Calculated properties

We ran RPBE ΔSCF on r2SCAN+rVV10 geometries on a Cl atom (bonded to Ti of the surface; one of 3 alike) of reacted GaCl3 (split into Ga (on Si) and 3 × Cl (on Ti)) on clean C54-TiSi2(001) slab (surface concentration Γ = 0.64 nm⁻²) (remark: its lab check passed, but had no case like this; the thin slab distorts; the surface is metastable, as it has a lower form; other products may be lower) and found that its core-level Cl 2p3/2 binding energy (from the Fermi level, calibrated to one measured line) is 198.34 eV.
We ran harmonic transition-state theory on optB88-vdW//rev-vdW-DF2 on SiCl4* dissociating to SiCl3* + Cl* on Ni/Si-terminated NiSi(111) at 0.6 iPr-dad/nm² (1.54 nm² cell, iPr-dad: 1,4-diisopropyl-1,4-diazabutadiene) (remark: the same calculation in rev-vdW-DF2 missed its lab check on clean surfaces' barriers; the saddle is mainly another motion than the bond's breaking; may be too fast, as any rise to the separated fragments isn't counted) and found that its log10 of the forward rate constant in s⁻¹ (200 °C) is 8.4, its log10 of the forward rate constant in s⁻¹ (300 °C) is 9.1, its log10 of the forward rate constant in s⁻¹ (400 °C) is 9.6 and its log10 of the reaction probability per collision from the gas (300 °C, if the layer doesn't block it) is -1.2.
When the removal of one surface atom as IrF4(g) on Ir(111) precovered with 0.25 ML O at fcc hollow sites in a (2×2) arrangement, plus 23.6 adsorbed F per nm² (1.02 nm² surface cell) is calculated with r2SCAN+rVV10 (remark: not checked against measurements; a rebuilt layer, which a real surface needn't reach; an upper bound), the removal energy (at the easiest site found, with any ligands taken from the surface) is 0.94 eV.
We ran DFT-PBEsol on the band of the bend of GeH bonded to three Si (mixed with the bend of SiH bonded to four Si; 2 modes per cell) at the reacting site before the step H* + H* → H2(g) (at an adatom and the nearest rest atom (Si-H and Ge-H)) on otherwise clean Si(111)-2×2 with adatoms (cell area 1.5 nm²) and found that its harmonic wavenumber (intensity-weighted mean) is 550 cm-1.
When the band of the Hf-O stretch of O bonded to Al and Hf (mixed with the antisymmetric Al-O stretch of O bonded to three Al and Hf; Al-O stretch of O bonded to three Al and Hf; one mode per cell) at the reacting site after the step HfCl3* → HfCl2* + Cl* (earlier: HfCl4 dissociates at its bond to Cl) on clean α-Al2O3(0001) surface (cell area 1.4 nm²) is calculated with r2SCAN+rVV10 (remark: other bonds also changed, which the equation doesn't show; the product may have lower forms; less sure, as it couples to atoms that were held), the share of the named motion in the band is 47 %.
We ran r2SCAN+rVV10 on the reaction Se-Se + HBr → Se-Br + H-Se of one molecule with one Se-Se bond in amorphous GeSe2 network (at one 2.34 Å bond picked for a low transition state and for a low product, with the attacked Se bonded to 1 Se and 1 Ge, and the leaving Se to 1 Se and 1 Ge at an angle of 101° to the bond) (remark: a learned potential made the glass; counted from a lower form of the glass) and found that its zero-point correction to the energy of the molecule beside the bond before it reacts (relative to the free gas and the empty glass) is 0.03 eV and its zero-point correction to the reaction energy (from the free gas and the empty glass) is 0.05 eV.
When the GeF3-NHGe(OH)3 + HF/H3O⁺ reaction (aq, Ge–N cleavage, cluster model of oxidized Ge nitride surface) (associative mechanism, 3 additional explicit waters, preformed etchant complex at 1 mol/L) is calculated with PBE0-D3(BJ)/SMD//B3LYP-D4 (remark: this method missed its lab check), the Gibbs energy of the reactant complex relative to the separated reactants (25 °C) is 26.1 kJ/mol, the Gibbs energy of the first intermediate relative to the separated reactants (adduct, 25 °C) is 4.8 kJ/mol, the Gibbs energy of the second transition state relative to the separated reactants (3 H transfers, 25 °C) is 11.6 kJ/mol, the Gibbs energy of the second intermediate relative to the separated reactants (adduct, 25 °C) is -19.9 kJ/mol, the Gibbs energy of the third transition state relative to the separated reactants (Ge-F forms and 2 H transfers, 25 °C) is -2.6 kJ/mol and the Gibbs energy of the third intermediate relative to the separated reactants (adduct, 25 °C) is -52.3 kJ/mol.
When Si on O's site in β-Ga2O3 [C2/m] (threefold (two tetrahedral Ga neighbors) O site, neutral, Si relaxed off the site, averaged over directions) is calculated with PBEsol (partly with r2SCAN force constants) + T-matrix and Boltzmann transport (remark: the same calculation in r2SCAN missed its lab check), the threshold defect concentration (lowering the lattice thermal conductivity at 300 K by 10%) is 3.2e+19 cm⁻³ and the threshold defect concentration (lowering the lattice thermal conductivity at 300 K by 50%) is 5.8e+20 cm⁻³.
We ran PBEsol on r2SCAN geometries on Ta in solid solution in molybdenum mononitride [Pnma] (chemical potentials bounded by the elemental phases or spontaneous vacancy formation, competing compounds not considered) (remark: the same calculation in r2SCAN missed its lab check; the perfect host can distort, which makes this less sure; this route is in doubt) and found that its equilibrium activation energy of diffusion by Mo vacancies, from its most stable site (Mo-rich) is 4.10 eV and its equilibrium activation energy of diffusion by Mo vacancies, from its most stable site (N-rich) is 3.03 eV.
When Ru substituting for Ni at the coincidence interface of NiAl(110) with N-terminated wurtzite AlN(000-1) (solute substitution for Ni at a distance of 2.7 Å from the interface plane, one solute per 0.93 nm², 8:11 surface-cell coincidence, 12.4° rotation, strain on AlN 3.7% and -2.7%) is calculated with DFT-r2SCAN (remark: not checked against measurements; an idealized interface, with no sites tried inside the AlN), the segregation energy from a substitutional site in bulk NiAl (negative if bound) is -0.19 eV.
When Ga in solid solution in zirconium disilicide [Cmcm] (chemical potentials bounded by the elemental phases or spontaneous vacancy formation, competing compounds not considered) is calculated with PBEsol on r2SCAN geometries (remark: not checked against measurements), the equilibrium activation energy of diffusion as an interstitial, from its most stable site (Zr-rich) is 4.95 eV and the equilibrium activation energy of diffusion as an interstitial, from its most stable site (Si-rich) is 3.81 eV.
We ran RPBE ΔSCF on r2SCAN+rVV10 geometries on an O atom (bonded to Ru, and to Pt of the surface; one of 3 alike) of intact adsorbed RuO4 on bare Pt(111) slab (surface concentration Γ = 0.94 nm⁻²) (remark: its lab check passed, but had no case like this) and found that its core-level O 1s binding energy (from the Fermi level, calibrated to one measured line) is 529.79 eV.
When dissociation of one N(CH3)2 ligand from adsorbed Mo((CH3)3CN)2(N(CH3)2)2, giving Mo((CH3)3CN)2(N(CH3)2)* and N(CH3)2*, on Mo(110) at a CO precoverage of 9.1 nm⁻² (surface cell area 1.75 nm²) is calculated with optB88-vdW//rev-vdW-DF2 (remark: the same calculation in rev-vdW-DF2 missed its lab check on clean surfaces' barriers), the activation barrier from the adsorbed reactant is 0.02 eV.
We ran rev-vdW-DF2 on the N penetration TS at ScSi(010) (Sc-terminated) (axes c < a < b, 1.7 N atoms/nm², between its most stable site up to 2.15 Å deep and that 2.15 to 4.3 Å deep) and found that its largest displacement of a host atom is 0.34 Å and its strain energy of the host lattice is 0.47 eV.
When an In atom (bonded to 6 O; 3.50 Å from the defect) at interstitial H (charge +1; as a hydroxyl; nearest metals In at 2.6 Å, In at 2.6 Å, In at 2.8 Å, Ga at 2.8 Å and Ga at 3.0 Å) in amorphous In-Ga oxide (In:Ga = 2:1) is calculated with HSE06 on r2SCAN geometries (remark: such values missed their lab check, which had only other elements; a learned potential made the glass; the sign means little, as η is near 1), the quadrupole coupling C_Q of ¹¹⁵In is 220 MHz.
We ran DFT-HSE06 on Bi on Y's site in cubic Y2O3 [Ia-3] (on the Y site with 6 O neighbours at a mean 2.28 Å, net spin 0 μB at charge -2 and 1 μB at charge -3, in a metastable form at charge -3) (remark: one charge is never the lowest (negative U); one charge would lose its carrier to a band; the host itself traps this carrier about as well) and found that its transition level above valence band (-2/-3) is 5.68 eV and its transition level below conduction band (-2/-3) is -0.02 eV.
When Te at the S position in ordered ZnSe0.25S0.75 [P-43m] (chemically ordered alloy) is calculated with DFT-r2SCAN, the distance from the Te atom to its nearest neighbour, Zn (charge +1) is 2.59 Å and the displacement of the Te atom from the lattice site (charge +1) is 0.03 Å.
When the complex formed by an Al vacancy defect and Zr at the Al position in wurtzite aluminum nitride (charge +1, spin 3/2, about Cs symmetry, nucleus: N with 2 Al at 1.84 to 1.85 Å and 1 Zr at 1.96 Å, 3.27 Å from the atom with the most spin) is calculated with r2SCAN on HSE06 geometries (remark: the ground state is unsure; the sign means little, as η is near 1), the quadrupole coupling eQVzz/h of ¹⁴N is -1.62 MHz.
We ran HSE06 on r2SCAN geometries on nitrogen replacing germanium at the Shockley partial of 90° character in germanium [Fd-3m] (Burgers vector 1/6⟨112⟩, line along ⟨110⟩, glide plane (111), core structure: glide set, with the double-period reconstruction, one defect per 16.1 Å of line) (remark: the same calculation in r2SCAN missed its lab check in Si; an electronic state is unsure) and found that its binding energy to the dislocation (positive if they attract, charge -1) is 1.35 eV and its binding energy to the dislocation (positive if they attract, charge +1) is 1.08 eV.
When Ca at the Ga position in indium gallium zinc oxide [R3m] (ordered model, q = -1, n_def = 1×10²⁰ cm⁻³, without phonon-carrier scattering) is calculated with r2SCAN + T-matrix and Boltzmann transport (remark: this method missed its lab check on dopants that give free carriers; the defect's scattering is probably a little low; the real, disordered material conducts heat much less well), the mean phonon-defect scattering rate (1.5 THz) is 0.95 ns⁻¹.
We ran DFT-r2SCAN on an O atom (bonded to 2 In and 1 Ga; 3.20 Å from the defect) at interstitial H (charge -1; as H on metal; nearest metals In at 1.8 Å, In at 3.1 Å, In at 3.4 Å, In at 3.5 Å and In at 3.5 Å) in amorphous phase of In-Ga-Zn-O with 4:1:1 cation stoichiometry (remark: such values missed their lab check; a learned potential made the glass; usually not the lowest form at this charge) and found that its quadrupole coupling C_Q of ¹⁷O is 5.13 MHz and its field-gradient asymmetry η is 0.62.
When the etch reaction PdCl2(s) + PEt3(g) → PdCl2(PEt3)(g) of PdCl2 in its bulk form [Pnnm] is calculated with r2SCAN+rVV10, the overall reaction energy per atom removed is -0.49 eV.
We ran PW6B95-D3(BJ)//ωB97X-D3(BJ) on the gas-phase ligand-exchange reaction Sn(N(CH3)2)4 + BH3 → SnH(N(CH3)2)3 + BH2N(CH3)2 (remark: not checked against measurements) and found that its reaction enthalpy at 298 K is -170.4 kJ/mol.
When the complex formed by W at the Hf position and Si at the Hf position in monoclinic hafnia [P21/c] (charge -2, spin 1, about C1 symmetry, nucleus: Hf with 7 O at 2.07 to 2.22 Å, 3.16 Å from the atom with the most spin) is calculated with DD-PBE0 on HSE06 geometries (remark: hardly checked against measurements for such a metal; may be spin-contaminated; the isotropic part lacks core polarization), the isotropic ¹⁷⁷Hf hyperfine coupling a is 11.2 MHz and the axial ¹⁷⁷Hf hyperfine coupling b (A∥ = a + 2b) is 0.17 MHz.